rearranged form of amorphous Si3N4 with NH2 and NH, recoil ejection of Si from the surface, kick along the outward normal to the Si atom, which has 4 Si-N bonds to the surface and lies 3.29 Å below the highest atom, 1.16 nm² cell at 0 K
functional: r²SCAN molecular dynamics
remark: not checked against measurements; a learned potential made the glass
outward E_kin of Si after escape (estimate for 19.35 eV recoil): 1.00 eV
outward E_kin of Si after escape (estimate for 20.96 eV recoil): 2.75 eV